First-principles data

Calculations on orthorhombic Al3 In3 S8 Si1 (P222, No. 16) with PBEsol yield a net moment of 0.00 μB per atom.
Calculations on substitutional Na on the Sr site in monoclinic Hf1 O6 Pt1 Sr2 (P2_1/c, No. 14) with the study of a defect (r²SCAN, against HSE06's band edges, with one trapped carrier's self-interaction removed) yield a defect's formation energy in mid-gap, under the growth that favours it of 0.42 eV.
With r2SCAN, we obtain for cubic Na1 O3 Tc1 (Pn-3, No. 201) a shear modulus of 36 GPa and a Young's modulus of 95 GPa.
Calculations on cubic Cu1 Ge1 K1 (P2_13, No. 198) with r2SCAN yield a net moment of 0.00 μB per atom.
Calculations on the spinel CaY2S4 (211) surface with r2SCAN yield a surface energy of 0.84 J/m².
With HSE06+D3, we obtain for monoclinic Ca3 Cd7 Cl10 H10 O10 (P2/m, No. 10) a calculated band gap of 2.64 eV.
Calculations on TiRu2O6 (Cmmm) with r2SCAN yield a largest atomic moment of 0.89 μB, a magnetisation of 0.00 T and a size of the spin polarisation at Fermi level of 17 %.
With GW (G0W0@r²SCAN), we obtain for K2BeSiH6 (P3m1) a calculated band gap of 5.84 eV.
With HSE06, we obtain for orthorhombic Cs3 O5 Ta1 (Pnma, No. 62) a calculated band gap of 5.37 eV.
With r²SCAN+rVV10, we obtain for orthorhombic Ba2 Cu1 O3 (Immm, No. 71) a net moment of 0.00 μB per atom.
With r2SCAN, we obtain for tetragonal Se1 Si1 Ti1 (P4/nmm, No. 129) a bulk modulus of 52 GPa.
With r²SCAN+rVV10, we obtain for the tetragonal Ba4 Bi2 Te1 (301) surface (I-42d, No. 122) a surface energy of 0.64 J/m².